Crystal  System  Theory  Remark  Result
Cl-terminated α-cristobalite SiO<sub>2</sub>(101) (4.9 Cl nm⁻²)  etch step (*O)3SiCl + HF(g) → (*O)2SiClF + *OH (HF breaking the Si-O back bond), in-plane cell area of 1.63 nm²  HSE06-D3(BJ)//r²SCAN+rVV10 with a CCSD(T) cluster correction  r2SCAN+rVV10 missed its lab check on barriers  intrinsic activation barrier (referenced to the adsorbed reactants) 1.42 eV; energy of the transition state with respect to the infinitely separated reactants 1.24 eV; reverse barrier 0.58 eV; ΔE‡_overall (maximum of E<sub>j</sub> − E<sub>i</sub> with state j after state i) 1.42 eV
β-Si<sub>3</sub>N<sub>4</sub>(10-10) with NH<sub>2</sub> and NH coverages of 4.5 and 4.5 nm⁻²  etch step (*N)3Si(NH2) + HF(g) → (*N)2SiF(NH2) + *NH (HF breaking the Si-N back bond), in-plane cell area of 1.32 nm²  HSE06-D3(BJ)//r²SCAN+rVV10  r2SCAN+rVV10 missed its lab check on barriers; a higher saddle may lie on the way  intrinsic activation barrier (referenced to the adsorbed reactants) 1.82 eV; energy of the transition state with respect to the infinitely separated reactants 0.99 eV; reverse barrier 1.37 eV